Compound	Symmetry	Case	Theory	Remark	Result
KCuZrS3	Cmcm	N on S's site, site 8f at 0 0.38 0.55, in the growth that favours it most	r2SCAN with HSE06 band edges	-	formation energy at the VBM for charge state +1 2.17 eV; formation energy at the VBM for charge state 0 1.92 eV; formation energy at the VBM for charge state -1 1.93 eV
CdSnSbP	Cc, No. 9	In_Cd defect, in the growth that favours it most	r2SCAN+rVV10 with HSE06 band edges	-	formation energy at the VBM for charge state +1 -0.13 eV; formation energy at the VBM for charge state 0 0.46 eV
Cu3PSe4 (copper selenophosphate)	I-42m, No. 121	Sb_Se defect, in the growth that favours it most	r2SCAN with HSE06 band edges	further charges may be stable	formation energy at the VBM for charge state +1 1.88 eV; formation energy at the VBM for charge state 0 1.36 eV; formation energy at the VBM for charge state -1 2.57 eV
ordered ZnGe0.5Si0.5N2	P21, No. 4	Eu_Zn defect, site 2a at 0.08 0 0.37, in equilibrium with the phases into which the crystal would decompose	r2SCAN with HSE06 band edges	-	formation energy at the VBM for charge state +2 1.07 eV; formation energy at the VBM for charge state +1 0.66 eV; formation energy at the VBM for charge state 0 3.04 eV; formation energy at the VBM for charge state -1 8.16 eV
Li2O2	P-62m	F on O's site, site 4h at 1/3 2/3 0.19, in equilibrium with the phases into which the crystal would decompose	r2SCAN with HSE06 band edges	further charges may be stable	formation energy at the VBM for charge state 0 0.87 eV; formation energy at the VBM for charge state -1 2.20 eV
CdSe (cadmium selenide)	P63mc, No. 186	F_Se defect, site 2b at 1/3 2/3 0.44, in the growth that favours it most	r2SCAN+rVV10 with HSE06 band edges	-	formation energy at the VBM for charge state +1 -0.13 eV; formation energy at the VBM for charge state 0 1.40 eV; formation energy at the VBM for charge state -1 3.06 eV
ZnPtF6	R-3, No. 148	O_F defect, in the growth that favours it most	r2SCAN with HSE06 band edges	-	formation energy at the VBM for charge state +1 0.57 eV; formation energy at the VBM for charge state 0 1.62 eV; formation energy at the VBM for charge state -1 4.79 eV
trigonal Te	P3121	N on Te's site, in the growth that favours it most	r2SCAN+rVV10 with HSE06 band edges	-	formation energy at the VBM for charge state +1 3.98 eV; formation energy at the VBM for charge state 0 3.85 eV; formation energy at the VBM for charge state -1 3.85 eV